{"formula": "Ca-Hf co-doped h-BN-like GaN (16.7% Ca, 16.7% Hf of cation sites), constrained to be planar", "case": "clamped to the wurtzite phase's (0001) plane at 0% biaxial strain, one quasi-random Ga32Ca8Hf8N48 cell", "xc": "r²SCAN+rVV10", "CN_eff(N)": 3.1, "mean interatomic distance from N to its bonded neighbors [Å]": 1.938}
{"formula": "tetragonal ordered AlSb₀.₅As₀.₅", "sg": "P4̄m2", "case": "cobalt-for-aluminum substitution, an ordered alloy", "xc": "r²SCAN+rVV10 with HSE06 band edges", "remark": "this method missed its lab check", "highest stable defect charge state [e]": 0.00, "lowest value of q among the stable charge states [e]": -1}
{"formula": "MoCl₄ adsorbed on Mo(110) with a precoverage of 10.7 CO nm⁻²", "case": "1.12 nm² cell", "xc": "rev-vdW-DF2", "remark": "it may split as it lands; a ligand has nearly left the adsorbed molecule", "nearest surface Mo distance from adsorbate Cl [Å]": 2.54, "longest intra-adsorbate Mo-Cl bond length [Å]": 2.87}
{"formula": "Si–O bond cleavage in SiF₃-OSiH₃ (a cluster model of SiO₂) by HF₂⁻ in aqueous solution", "case": "1 further explicit water, etchant at 1 mol/L, associative path", "xc": "r²SCAN-D4/SMD//B3LYP-D4", "remark": "this method missed its lab check; with so few waters the barrier may be far off", "Gibbs free energy of activation ΔG‡ at 25 °C for the greatest climb from the reactants or any previously reached minimum [kJ mol⁻¹]": 26.2, "log10 of the pseudo-first-order Eyring rate constant per bond in s⁻¹ at 25 °C and 1 mol/L etchant": 8.2}